[GGA-PBEsol] GaSrN(110) surface [P4/nmm], 10.7-Å-thick slab: N(E) within ~0.2 eV of E_F = 0.198 states/eV per atom
[HSE] Mg3Nb2O7F [P1], close pair: calculated width of the largest electronic gap close to E_F = 3.295 eV, calculated gap between the highest occupied and lowest unoccupied levels = 1.821 eV, net spin magnetisation per cell = 2 Bohr magnetons, largest local magnetic moment (spin contribution) = 0.745 Bohr magnetons
[r²SCAN] Cd2HgS2Te [I-4m2], In substituting for Cd, 1 in 10: lattice constant a = 4.367 angstrom, c-axis length = 18.20 angstrom, per-atom volume change ΔV/V_0 = 1.047 %
[PET-OMat-S (machine-learned potential)] Zn2Co5Fe(100) surface [I4/mmm], 7.9-Å-thick slab: surface energy = 1.94 J/m2
[MACE-MPA-0 (machine-learned potential)] PdIrBaO6(11-20) surface [P312], 10.5-Å-thick slab: surface energy = 0.84 J/m2
[AM05] Zr2InN [P63/mmc], W substituting for Zr, 25% W: N(E) within ~0.4 eV of E_F = 0.467 states/eV per atom
[GGA-PBEsol] 1T-TiSe2, Re_Ti, 11.1% Re substitution: N(E) within ~0.4 eV of E_F = 0.453 states/eV per atom, spin polarization P close to the Fermi level = -0.72 %
[MACE-MPA-0 (machine-learned potential)] Al2Cr2V3 [R-3m]: bulk modulus B_0 = 148 GPa
[r²SCAN] Pd3Pt [I4/mmm]: average volume per atom = 15.0 Å3/atom
[GGA-PBEsol] CuPd4 [Fmmm]: average volume per atom = 13.9 Å3/atom
[GGA-PBEsol] Al2Cu3Pd4(10-10) surface [P-3m1], 10.9-Å-thick slab (remark: doubtful): N(E) within ~0.2 eV of E_F = 0.341 states/eV per atom
[LDA] Ga5Al3P6As2 [Cm], Si substituting for P (site 4 of 6), 1 in 12 (remark: doubtful: it includes the strain energy of another functional's geometry): ΔE_sub = 1.74 eV